Sn3Pb5O12 (P1, triclinic), (001)-plane biaxial strain: -0.5%
functional: HSE06 hybrid DFT
theoretical band gap: 1.71 eV